Calculations on a 2D sheet of MoSeTe (+3% uniaxial strain along the shortest lattice vector, other dimensions fixed) with DFT-PBE yield an energy relative to the unstrained cell of 7.943 meV/atom and a uniaxial stress, positive in tension of 2.519 N/m.